crystal	space group	method	E$_f$ [eV/atom]
Cl$_6$GePbRb$_2$	P1	r2SCAN+rVV10	-1.64
HoTlNa2Br6	R3	r2SCAN+rVV10	-1.75